DFT results

Cs(NH₃)OH (space group P2₁/c, monoclinic) | r2SCAN+rVV10 | shear modulus: 12.5 GPa | Young's modulus: 32.2 GPa | Poisson ratio: 0.28 | density: 3.52 g/cm³ | hydrostatic bulk modulus: 24.7 GPa | universal anisotropy index: 0.24
RbMg4Sb2As (space group P4/mmm) | r2SCAN+rVV10 | electron mass (in the ab plane): 0.38 m_e | electron mass (along c): 0.22 m_e